Calculated properties

Within ωB97M-V/C-PCM//B3LYP-D4, the breaking of the silicon-silicon bond in Si(OH)3-SiH2OH (a molecular model of silicon) by the F⁻ ion in water (explicit solvation by 3 further H2O, 1 mol dm⁻³ etchant, by an associative mechanism) (remark: this method missed its lab check) is found to have a Gibbs energy of the 2nd intermediate with respect to the infinitely separated reactants at 25 °C (bond ruptured, new group attached to the centre) of 14.8 kJ mol⁻¹ and a relative Gibbs energy of the third transition state (hydrogen transfer, 25 °C, separated reactants = 0) of 19.6 kJ mol⁻¹.